phonons alone in PBEsol, at 300 K predicts that Heusler LiNi2Ge (space group Fm-3m) has an electron λ_mfp(300 K) of 10.5 nm.

phonons alone in PBEsol, at 300 K gives CaRu2Si2 (space group I4/mmm) an electron λ_mfp(300 K) of 14.1 nm.

phonons alone in PBEsol, at 300 K predicts that AlB2-type BaGa2 has an electron λ_mfp(300 K) of 2.8 nm.

phonons alone in PBEsol, at 300 K predicts that BaPd3Zn2 (space group P6/mmm) has an electron λ_mfp(300 K) of 17.4 nm.

phonons alone in PBEsol, at 300 K gives copper cobalt sulfide (CuCo2S4) (space group Fd-3m, No. 227) an electron λ_mfp(300 K) of 1.6 nm.

phonons alone in PBEsol, at 300 K gives ScZr2N3 (space group I4/mmm, No. 139) an electron λ_mfp(300 K) of 8.6 nm.

phonons alone in PBEsol, at 300 K predicts that MgCuGe (space group P4/nmm, No. 129) has an electron λ_mfp(300 K) of 15.0 nm.

phonons alone in PBEsol, at 300 K gives cubic Laves phase ScAl2 an electron λ_mfp(300 K) of 8.2 nm.

phonons alone in PBEsol, at 300 K predicts that Na2MgIn4 (space group I4/mmm, No. 139) has an electron λ_mfp(300 K) of 12.2 nm.

phonons alone in PBEsol, at 300 K gives Pd3Tl2S2 (space group R-3m) an electron λ_mfp(300 K) of 5.3 nm.

phonons alone in PBEsol, at 300 K gives LaGeBi (space group Cmcm, No. 63) an electron λ_mfp(300 K) of 12.6 nm.

phonons alone in r²SCAN, at 300 K predicts that Zr6RuSb2 (space group P-62m, No. 189) has an electron λ_mfp(300 K) of 1.7 nm.